Calculations on substitutional Zn on Al sites at the (112)[1-10] symmetric tilt grain boundary of θ-phase CuAl₂ (one Al atom replaced by solute per 0.83 nm² of GB, 1.1 Å from the boundary plane) with r2SCAN meta-GGA (remark: not checked against measurements) yield a segregation energy from a substitutional site in bulk CuAl2 (negative if bound) of -0.25 eV.